Computed values

compound & symmetry & system & method & remark & result \\
\hline
Sc$_2$InN$_3$ & P$\bar{3}$m1 & -1.2% biaxial strain parallel to (0001) & HSE06 & - & calculated direct band gap 3.236 eV \\
AuCuIn$_2$O$_4$ & P$\bar{6}$m2 & under 4 GPa & PBEsol & doubtful: the gap is so narrow that the bands may be crossed or inverted & calculated direct band gap 0.745 eV \\
BeZn3Te4 & P-43m & - & mBJ & - & calculated direct band gap 2.752 eV \\
NaLa$_2$InTe$_4$ & P2/m & - & B3LYP & - & calculated direct band gap 2.189 eV; shear modulus (VRH average) 14.25 GPa; polycrystalline Young's modulus (Hill) 35.87 GPa; Poisson's ratio ν$_H$ in the Hill approximation 0.259; longitudinal sound velocity v$_l$ (polycrystalline) 2.970 km/s; polycrystalline transverse sound velocity 1.694 km/s \\
ordered In$_{0.25}$Al$_{0.5}$Ga$_{0.25}$As$_{0.5}$Sb$_{0.5}$ & Pm & +1.5% biaxial strain parallel to (010) & QSGW & - & calculated direct band gap 1.032 eV \\
InGaBP3 & P3m1 & -0.5% biaxial strain in the (0001) plane & HSE06 & - & calculated direct band gap 0.936 eV; E$_{strained}$ − E$_{unstrained}$ 0.569 meV/atom; avg. in-plane stress (+ = tension) -0.927 GPa \\
BaAg2Te2 & I4/mmm & - & r2SCAN & - & calculated direct band gap 1.215 eV \\
AgPbInS3 & Cm & - & MS2 & - & calculated direct band gap 1.829 eV \\
CaZrN2 & R-3m & - & TASK & - & calculated direct band gap 1.977 eV \\
BeCd$_2$Zn$_3$Te$_6$ & P3m1 & - & GLLB-SC & - & calculated direct band gap 1.527 eV \\
ordered Si$_{0.5}$Sn$_{0.5}$ & Pnnm & - & GW (G0W0 from HSE06) & - & calculated direct band gap 0.815 eV \\
Br2Ca4PSb & P2/m & - & HISS & - & calculated direct band gap 1.809 eV \\